First-principles data

| crystal | symmetry | case | theory | remark | result |
|---|---|---|---|---|---|
| monoclinic BiSbTe3 | P2/m, #10 | - | PBE+D3(BJ) | - | cell volume per atom 32.5 A^3/atom |
| B1 manganese(II) oxide | - | (110) surface plane, film thickness 4.7 Å | PBE | not the ground state | electron work function 3.37 eV |
| trigonal TaWS3Se | P3m1, #156 | point defect In_Ta, 1-in-4 replacement | PBE+D3(BJ) | - | DOS near EF (about ±0.4 eV) 0.241 states/eV per atom |
| orthorhombic MoPt2 | Immm, #71 | (001) surface plane, film thickness 12.4 Å | PBEsol | - | surface formation energy 2.70 J m⁻² |
| TaWMo2S8 | Cm | - | r²SCAN+D3(BJ) | - | average interlayer spacing 6.048 Å |
| orthorhombic PdAuSn8 | C222, #21 | (010) surface plane, film thickness 17.3 Å | LDA | doubtful: it includes the strain energy of another functional's geometry | surface formation energy 0.60 J m⁻² |
| orthorhombic FeBiI | Pmn2_1, #31 | - | PBEsol | - | DOS spin polarization near EF -48.82 %; maximum local spin moment 1.849 μ_B |
| FeSb2 | Pnnm | (001) surface, 4.7 Å film | PET-OMAD-S (machine-learned potential) | - | surface formation energy 1.06 J m⁻² |
| monoclinic Bi2Sb2S3Se3 | Cm, #8 | neutral point defect Se_Bi (next to 3 S and 3 Se), 30-atom supercell, elemental reference states | SevenNet-0+D3(BJ) (machine-learned potential) | - | defect formation energy 1.29 eV |
| trigonal Ti2HfCN2 | P-3m1, #164 | neutral point defect V_C, 24-atom supercell, elemental reference states | PET-MAD-S 1.6 (machine-learned potential) | - | defect formation energy 1.82 eV |
| CuPt-ordered In0.5Ga0.5Sb | R3m, #160 | (11-20) surface plane, film thickness 6.8 Å | PBE | - | EA 4.43 eV |
| osmium diantimonide | - | (100)-oriented slab, approximately 9 Å thick | HSEsol | - | electron work function 4.82 eV |
| monoclinic Hf2Sn2S7Te | Cm, #8 | point defect Zr_Hf, 1-in-4 replacement | WC | doubtful: it includes the strain energy of another functional's geometry | energy of substitution 0.00 eV |
| orthorhombic GaAlPAs | Pmm2, #25 | neutral point defect As_Al (site 3 of 3), 24-atom supercell, elemental reference states | SevenNet-l3i5 (machine-learned potential) | - | defect formation energy 1.80 eV |
| trigonal HfTaTe4 | P-3m1, #164 | - | r²SCAN+D3(BJ) | - | DOS near EF (about ±0.4 eV) 0.410 states/eV per atom |
| trigonal Si2CGe | P3m1, #156 | point defect B_C (site 3 of 4), 1-in-12 replacement | PBE | - | energy of substitution -1.02 eV |
| cubic ordered InAs0.25P0.75 | P-43m, #215 | - | PBE | - | cell volume per atom 27.2 A^3/atom |
| Fe2Ni3Al5 | C2/m | - | PBEsol | - | DOS near EF (about ±0.2 eV) 0.504 states/eV per atom |
| trigonal ordered Cd0.5Zn0.5Te | P3m1, #156 | (11-20) surface plane, film thickness 9.0 Å | PBEsol | - | ionisation energy 5.43 eV |
| tetragonal Ru4Pb4O13 | I-4m2, #119 | neutral point defect V_Pb, 42 atoms/cell | RPBE | - | DOS near EF (about ±0.4 eV) 0.551 states/eV per atom |
| rhombohedral InGaSSe | R3m, #160 | - | PET-MAD-S 1.6+D3(BJ) (machine-learned potential) | - | stiffness matrix element C44 11.23 GPa |
| trigonal ordered Cd0.25Zn0.75O | P3m1, #156 | neutral point defect V_Zn (site 1 of 3), 32-atom supercell, elemental reference states | MACE-MPA-0+D3(BJ) (machine-learned potential) | - | defect formation energy 4.67 eV |
| trigonal ordered Mg0.5Zn0.5Se | P3m1, #156 | - | LDA | - | hole effective mass mh* harmonically averaged over directions 0.318 mₑ |
| monoclinic Cd10SeSTe8 | Pm, #6 | - | PBE | doubtful: it relaxed to a cell whose proportions differ from the given one's by over 8% | cell volume per atom 34.1 A^3/atom |